When Ge6Si5Sn [C2] (+1% biaxial strain in the (010) plane) is calculated with GFN1-xTB (tight binding), the calculated min. direct gap is 0.542 eV.

We ran rVV10 on Bi2GeSb2Se7 [P3m1] (remark: without LO-TO splitting) and found that its maximum zone-center phonon frequency (no LO-TO splitting) is 187 1/cm.

We ran PW91 on the Ta-Co-Al compound Ta3Co8Al [C2/m] (at 4.5 GPa) and found that its density of electronic states g(E) within roughly 0.4 eV on either side of the Fermi level is 0.664 states/eV per atom.

When AuAg2CuIn12 [Pmm2] (+0.8% biaxial strain in the (100) plane) is calculated with DFT-PBEsol (remark: doubtful), the ΔE vs. the undeformed cell is 0.559 meV/atom.